DFT results

4H-SiC (space group P6$_{3}$mc, #186), substitutional Cl on the C site, 4H polytype, charge 0, spin 1/2, on the hexagonal site of C, about Cs symmetry, nucleus: Si with 3 C at 1.83 Å, 1 Cl at 2.51 Å and 3 Si at 2.63 to 2.64 Å, with the most spin | r2SCAN on HSE06 geometries (remark: the isotropic part lacks core polarization) | ²⁹Si a$_{iso}$: -165 MHz | silicon-29 dipolar hyperfine coupling constant (A∥ − A$_{iso}$)/2: -45.8 MHz
alpha-quartz SiO$_{2}$, C at an interstitial site, total spin moment of 0 μB in the +2 charge state and 1 μB in the +1 charge state | HISS (remark: the same atoms are lower as another defect; one charge is never the lowest (negative U); such values missed their lab check) | vertical emission energy for recombination of a conduction band electron with the defect in charge state +2: 2.86 eV | vertical absorption energy for exciting a valence band electron to the defect at charge +2: 6.11 eV
a-InGaZnO$_{4}$ (6.9 OH/nm²), surface Zn atom (bonded to 4 O; 2.6 Å below the adsorbate-free surface's top heavy atom) beside intact adsorbed ZrCl4, 0.86 nm⁻² coverage | r2SCAN ΔSCF on r2SCAN+rVV10 geometries (remark: its lab check passed, but had no case like this; one small patch, and a learned potential made the glass; the surface is metastable, as it has a lower form; a bond of the surface opens) | ΔE$_{B}$(Zn 2p3/2) relative to the substrate line: -0.14 eV | Zn 2p3/2 initial-state shift vs. the substrate line: -0.12 eV | relaxation contribution to the Zn 2p3/2 chemical shift with respect to the substrate peak: -0.02 eV
the gas-phase dissociation CuBr → Cu + Br | ωB97M-V//ωB97X-D3(BJ) (remark: not checked against measurements; includes a large, rough spin-orbit shift) | BDE at 0 K: 3.26 eV
monoclinic As$_{2}$Te$_{3}$, substitutional B on the As site, Wyckoff position 4i, 6-fold coordinated by Te, average bond length 2.88 Å | r2SCAN+rVV10 (remark: this charge state isn't settled) | shortest B–Te bond length, q = 0: 2.26 Å | boron displacement from the lattice site in the 0 charge state: 1.09 Å
GaP (space group F$\bar{4}$3m, #216), interstitial lithium at an intrinsic stacking fault on the (111) plane, net charge +1, measured from its minimum-energy bulk position on whichever side of the polar fault is lower in energy | PBEsol on rescaled r2SCAN geometries (VASP) (remark: not checked against measurements; uncertain by about 0.005 eV from the potential step across the fault) | E$_{site}$ (1.6 Å from the fault midplane toward the cation face, neighbors: 3 P + 3 Ga): -0.027 eV | relative energy of the site coordinated by 4 P, 4.3 Å from the fault centre towards the anion-terminated face: -0.011 eV
reconstructed, initially clean β-Ga$_{2}$O$_{3}$(010) slab with 2 Cl substituted for each of 0.7 O atoms per nm², reaction O(surface) + 2 HCl(g) → 2 Cl(surface) + H2O(g), A = 1.37 nm² per surface cell | rev-vdW-DF2//r2SCAN+rVV10 (remark: not checked against measurements; a rebuilt layer, which a real surface needn't reach) | average reaction energy from zero to this coverage: -2.58 eV
a-Al$_{2}$O$_{3}$ (7.2 OH/nm²), MoCl5 adsorbed on a full inhibitor layer of pivalic acid (bound by tBuCOOH + OH* → C5H9O2* + H2O; 3.6 per nm²), slab cell with a surface area of 1.11 nm² | transition-state theory on optB88-vdW//r2SCAN+rVV10 (remark: not checked against measurements; one patch of a glass that a learned potential made; the slab has a lower form; with estimated vibrations) | log10(k$_{des}$/s⁻¹) for molecular desorption at 250 °C: 12.4
a-In-Ga-O (cation ratio In:Ga = 1:1), O atom (neighbours Ga at 1.83 Å (which has 4 O), In at 2.05 Å (5 O), In at 2.19 Å (6 O); 2.9 Å from the defect) at an O vacancy (charge 0; the missing O was bonded to 3 In; nearest metals In at 1.7 Å, In at 1.9 Å, In at 2.6 Å, Ga at 3.4 Å and Ga at 3.5 Å), 1 eV line broadening, absolute energy scale set by the measured peak of ZnO | LAK with a full core hole on r2SCAN geometries (remark: not checked against measurements; a learned potential made the glass) | σ$_{peak}$ (O K-edge absorption, 1st of 4 peaks): 1.02 Mb | O K-edge XAS peak cross-section (peak 2 of 4): 0.68 Mb | photoabsorption cross-section σ at the 3rd of 4 O K-edge peaks: 0.69 Mb | maximum cross-section of the 4th of 4 peaks in the O K-edge absorption spectrum: 0.43 Mb
gas-phase reaction Mn(Me-amd)2 → Mn(Me-amd) + Me-amd, Me-amd: N,N'-dimethylacetamidinato | r2SCAN-D4//PBE0-D3(BJ) (remark: not checked against measurements) | ΔH$_{diss}$(298 K) of the bond: 355.5 kJ/mol
AlCpCl2 adsorbed on Al-terminated θ-CuAl2(001) | detailed balance with unit sticking on rev-vdW-DF2 (remark: this method missed its lab check on binding energies) | log10 k$_{des}$ (s⁻¹) at 200 °C: -1.3 | log10 k$_{des}$ (s⁻¹) at 300 °C: 1.8 | log10 k$_{des}$ (s⁻¹) at 400 °C: 3.9
clean (0001) facet of Ru, reaction SiH(NMe2)3 → Si(NMe2)3* + H* (SiH(NMe2)3 = tris(dimethylamino)silane) at a full inhibitor layer of (dimethylamino)trimethylsilane (bound by SiMe3(NMe2) → SiC5H14N* + ½ H2; 1.9 per nm²), less one molecule per cell,, at a gas pressure of 10 Pa, in a 1.57 nm² simulation cell | transition-state theory on rev-vdW-DF2//r2SCAN+rVV10 (remark: not checked against measurements; assumes that the H is carried off; with estimated vibrations) | log10 of the net rate per site in s⁻¹ at 150 °C, for this reaction in the absence of competing ones: 4.3 | log10 of the net rate per site in s⁻¹ at 250 °C, for this reaction in the absence of competing ones: 4.3 | log10 of the net rate per site in s⁻¹ at 350 °C, for this reaction in the absence of competing ones: 4.2
a stack of amorphous SiO2 on β-Ga2O3(-201), interface 1 | TASK (remark: one small model of the interface; the same calculation in HSE06 missed its lab check) | valence band offset (VBM of β-Ga2O3 less that of amorphous SiO2): 0.96 eV | conduction band offset (CBM of amorphous SiO2 less that of β-Ga2O3): 3.32 eV
CH$_{3}$NCH$_{2}$ on the Al/Ni-terminated (110) surface of NiAl | RPBE//rev-vdW-DF2 (remark: the same calculation in rev-vdW-DF2 missed its lab check) | adsorption energy ΔE$_{ads}$ (exothermic negative): -0.16 eV | formation energy referenced to gas-phase CH$_{4}$, NH$_{3}$ and H$_{2}$: 3.16 eV
bixbyite In2O3 (space group Ia-3), Cl on O's site, in the growth that favours it most, with chemical potentials relative to the elements of -1.86 eV for Cl and -3.01 eV for O | r2SCAN with HSE06 band edges + a hydrogenic model with r2SCAN's band mass (remark: not converged with the cell's size; not checked against measurements) | E$_{f}$(q = 0, E$_{F}$ = E$_{VBM}$): 1.43 eV
monoclinic HfO$_{2}$ (space group P2$_{1}$/c, #14), complex formed by substitutional C on the O site and substitutional Si on the Hf site, charge +2, on the O site with 3 Hf at 2.04 to 2.14 Å, atom: C with 2 O at 1.44 to 1.48 Å, 1 Si at 1.84 Å and 1 Hf at 2.41 Å, part of the defect | HSE06 ΔSCF on r2SCAN geometries (remark: such values missed their lab check) | C 1s binding energy minus that of interstitial carbon in charge state +4: -6.41 eV
H transfer from adsorbed cyclo[CH$_{2}$CH$_{2}$CH$_{2}$CH$_{2}$CH$_{2}$] to the Si-terminated tetragonal MoSi$_{2}$(112) surface to form adsorbed cyclo[CH$_{2}$CH$_{2}$CH$_{2}$CH$_{2}$CH] | harmonic transition-state theory on rev-vdW-DF2 (remark: this method missed its lab check on barriers) | 200 °C forward rate constant, log10(k/s⁻¹): -0.1 | 300 °C forward rate constant, log10(k/s⁻¹): 2.0 | 400 °C forward rate constant, log10(k/s⁻¹): 3.5 | log₁₀(k_−1/s⁻¹), reverse step, per site with θ = 1 for each reacting adsorbate, T = 300 °C: -4.5 | log10 of the reactive sticking coefficient at 300 °C: -10.3
the aqueous conversion of [Ba(HO2)(OH)(H2O)6] (distorted dodecahedral, singlet, ligand bound by 1 O, protonated at O) to [Ba(HO2)(OH)(H2O)3] (trigonal prismatic, singlet, ligand bound by 1 O and 1 OH, protonated at coordinated O), balanced by liquid water; ligand, in any protonation state: peroxide | r2SCAN-D4/SMD//B3LYP-D4 with no outer waters (remark: not checked against measurements) | standard Gibbs energy change (ΔG°, 25 °C): 4.3 kJ/mol
amorphous In-Ga-Zn oxide (In:Ga:Zn = 1:1:2), Zn atom (bonded to 4 O; to 5 O without the defect; 2.53 Å from the defect) at an O vacancy (charge +2; the missing O was bonded to 1 In, 1 Ga and 2 Zn; nearest metals Zn at 1.8 Å, In at 2.3 Å, Zn at 2.5 Å, Zn at 3.0 Å and Ga at 3.1 Å) | HSE06 on r2SCAN geometries (remark: such values missed their lab check; a learned potential made the glass; includes a lasting rearrangement of the glass) | QCC C_Q for Zn-67: 35.5 MHz
InP, substitutional W on the In site, charge state +1, 2 unpaired electrons, free-carrier scattering neglected, defect concentration 1 × 10²⁰ cm⁻³, T = 300 K, RTA | PBEsol (partly with r2SCAN force constants) + T-matrix and Boltzmann transport (remark: the same calculation in r2SCAN missed its lab check on dopants that give free carriers; the defect's scattering is probably a little low; leaves out scattering by the defect's spin or reorientation) | upper cutoff frequency for 50% of the cumulative phonon thermal conductivity: 1.2 THz | phonon MFP at 50% thermal conductivity accumulation: 430 nm
V_In–3H complex near the interface of a-HfO$_{2}$ on a-In$_{3}$GaZn$_{2}$O$_{8}$, a-In$_{3}$GaZn$_{2}$O$_{8}$ side of interface 1, d = 3.2 Å | HISS (remark: one site in one model; includes a wider rearrangement of the stack; not checked against measurements) | energy released on binding 3 free H atoms at constant charge 0: 13.72 eV | E$_{bind}$(3 H) referenced to free atoms, positive for binding, at E$_{F}$ = midgap of a-In$_{3}$GaZn$_{2}$O$_{8}$: 13.72 eV
an adlayer of NH on Rh(111), 1.01 nm² cell | optB88-vdW//rev-vdW-DF2 (remark: the surface itself rearranges) | adlayer formation energy per adsorbate at 11.9/nm², with gaseous NH$_{3}$ and H$_{2}$ as reference states: 0.48 eV | adlayer formation energy per adsorbate at 12.9/nm², with gaseous NH$_{3}$ and H$_{2}$ as reference states: 0.57 eV
gas-phase reaction WO2Cl2 + H2O → WO2Cl(OH) + HCl | PBE0-D3(BJ) | magnitude of the imaginary vibrational frequency at the first-order saddle point: 708 cm^-1 | d$_{TS}$(O-H), breaking bond: 1.286 Å | d$_{TS}$(W-Cl), breaking bond: 2.752 Å | TS Cl-H bond distance (bond being made): 1.469 Å | TS W-O bond distance (bond being made): 1.995 Å
zinc-blende BP (space group F$\bar{4}$3m, #216), substitutional H on the P site | G0W0@r2SCAN + r2SCAN relaxation energies (remark: not converged with the cell's size; not checked against measurements) | trap level E$_{t}$ − E$_{v}$ (+/0): 0.69 eV | trap level E$_{t}$ − E$_{v}$ (0/-): 1.78 eV